Computed values

PBEsol+U+V (U and V by linear response) run on orthorhombic FeCuBaS₃ (Ama2), element: Fe finished: maximum atomic moment m_max within PBEsol+U+V = 3.26 μB
PBEsol+U+V (U and V by linear response) run on tetragonal TaFeO₄ (I4₁md), element: Fe finished: maximum atomic moment m_max within PBEsol+U+V = 3.94 μB